First-principles data

the gas-phase ligand exchange Ti(N(CH3)2)2Cl2 + AlH3 → TiH(N(CH3)2)Cl2 + AlH2(N(CH3)2) | collision-limit rate theory on CCSD(T)//ωB97X-D3(BJ) (remark: not checked against measurements; no saddle was found, and the real rate may be far lower; the pair may be trapped as a complex) | upper bound on log10(k$_{∞}$/cm³ molecule⁻¹ s⁻¹) at 100 °C -13.3 | upper bound on log10(k$_{∞}$/cm³ molecule⁻¹ s⁻¹) at 200 °C -12.1 | upper bound on log10(k$_{∞}$/cm³ molecule⁻¹ s⁻¹) at 300 °C -11.3 | upper bound on log10(k$_{∞}$/cm³ molecule⁻¹ s⁻¹) at 400 °C -10.7